## tetragonal Sr2Pd4Sn3As in P-4m2, #115, point defect Ni(Pd) (site 3 of 3), on 1 of 16 sublattice sites
MACE-MPA-0 (machine-learned potential) results
energy of substitution: 0.7 eV

## monoclinic InGa2Al2P5 in Cm, #8, neutral point defect V(P) (next to 1 Al, 2 Ga and 1 In), 30-site supercell
r2SCAN results
remark: doubtful
total magnetic moment per cell: 0.333 Bohr magnetons
highest spin moment of any atom: 0.040 Bohr magnetons

## trigonal Fe2Si (11-20) in P-3m1, #164, 7.8 Å thick
SOGGA results
remark: doubtful: it includes the strain energy of another functional's geometry
surface energy σ: 2.7 J/m2

## tetragonal MgZr4Cu in P4/mmm, #123
HSE06 results
mean density of states in a window of roughly ±0.4 eV centred on E_F: 0.631 states/eV per atom